DFT results

Al5AsP4 [I-4, No. 82] by DFT-PBE (remark: doubtful) -> electron effective mass m* 0.33 m₀
Ge3N8Si3 [Pm, No. 6], +1% uniaxial deformation along [001], cell otherwise fixed by PBEsol+D3(BJ) -> electron effective mass m* 0.37 m₀
ScGaAl2N4 (scandium gallium aluminum nitride) [Cm, No. 8], under an applied pressure of 10 GPa by DFT-PBE -> electron effective mass m* 0.31 m₀
B6N5P [R32], at 2 GPa by optB88-vdW -> electron effective mass m* 0.73 m₀
titanium orthosilicate [Cmmm, No. 65] by PW91 -> electron effective mass m* 0.85 m₀
GeN2Sn [Ima2, No. 46], +1.2% shear deformation between [001] and [100] by DFT-PBEsol -> electron effective mass m* 0.26 m₀
2H-SSeW, +2% biaxial strain parallel to (0001) by DFT-r2SCAN (remark: doubtful) -> electron effective mass m* 0.54 m₀
NaTa3O8 (sodium tantalum oxide) [Pmmn, No. 59], uniaxial strain ε = +1.2% along [010] by DFT-PBEsol -> electron effective mass m* 1.03 m₀
Cs2AuScCl6 (cesium gold scandium chloride) [P-3m1, No. 164] by DFT-PBEsol (remark: doubtful) -> electron effective mass m* 0.79 m₀
BaTiO3 [I4/m] by SCAN -> electron effective mass m* 3.47 m₀ [expt.: BaTiO3 (P4mm): electron mass 6.5 m_e (n-type)]
zirconium disulphide [Pca21, No. 29], uniaxial strain ε = -0.75% along [100] by rev-vdW-DF2 -> electron effective mass m* 0.87 m₀
Sr3Zr2TiO9 (strontium zirconium titanium oxide) [Cmmm, No. 65], +1.5% shear deformation between [010] and [100] by DFT-PBEsol -> electron effective mass m* 0.65 m₀